First-principles data

| Compound | Space group | Case | Functional | Remark | Result |
|---|---|---|---|---|---|
| ordered Hf1.5Ti0.5Au3 | Amm2 | - | PBEsol+DMFT | - | largest paramagnetic-state d-shell local moment at long times 0.766 μ_B; largest instantaneous d-electron local moment 1.778 μ_B; quasiparticle mass enhancement factor m*/m_b 1.335 |
| IrMo | Pm-3m | - | PBEsol+DMFT | - | largest paramagnetic-state d-shell local moment at long times 0.278 μ_B; largest instantaneous d-electron local moment 1.808 μ_B; quasiparticle mass enhancement factor m*/m_b 1.121 |
| Mn3PdPt2 | P3m1 | - | PBEsol+DMFT | not the ground state | largest paramagnetic-state d-shell local moment at long times 3.913 μ_B; largest instantaneous d-electron local moment 4.013 μ_B |
| PbCo2Mn | Fm-3m | +1.5% uniaxial strain along [001], other dimensions held | PBEsol+DMFT | - | largest paramagnetic-state d-shell local moment at long times 3.611 μ_B; largest instantaneous d-electron local moment 3.748 μ_B |
| V2CS | P63/mmc | - | PBEsol+DMFT | - | largest paramagnetic-state d-shell local moment at long times 0.251 μ_B; largest instantaneous d-electron local moment 1.812 μ_B; quasiparticle mass enhancement factor m*/m_b 1.343 |
| nickel dioxide (NiO2) | I41/amd | - | PBEsol+DMFT | - | largest paramagnetic-state d-shell local moment at long times 0.074 μ_B; largest instantaneous d-electron local moment 1.261 μ_B; quasiparticle mass enhancement factor m*/m_b 1.199 |
| In3MgFe | Pm-3m | - | PBEsol+DMFT | not the ground state | largest paramagnetic-state d-shell local moment at long times 0.834 μ_B; largest instantaneous d-electron local moment 1.883 μ_B; quasiparticle mass enhancement factor m*/m_b 1.597 |
| Cu7ScO12 | Im-3 | - | PBEsol+DMFT | - | largest paramagnetic-state d-shell local moment at long times 0.155 μ_B; largest instantaneous d-electron local moment 0.994 μ_B; quasiparticle mass enhancement factor m*/m_b 1.357 |
| Al2MnGe | Cmcm | +3% biaxial strain in the (010) plane, other dimensions held | PBEsol+DMFT | - | largest paramagnetic-state d-shell local moment at long times 0.755 μ_B; largest instantaneous d-electron local moment 2.048 μ_B; quasiparticle mass enhancement factor m*/m_b 1.943 |
| NiIrHf | Cmcm | - | PBEsol+DMFT | - | largest paramagnetic-state d-shell local moment at long times 0.102 μ_B; largest instantaneous d-electron local moment 1.038 μ_B; quasiparticle mass enhancement factor m*/m_b 1.258 |
| CuY3S6 | P-1 | - | PBEsol+DMFT | - | largest paramagnetic-state d-shell local moment at long times 0.012 μ_B; largest instantaneous d-electron local moment 0.415 μ_B |
| iron mononitride (FeN) | I4/mmm | - | PBEsol+DMFT | - | largest paramagnetic-state d-shell local moment at long times 2.119 μ_B; largest instantaneous d-electron local moment 2.616 μ_B |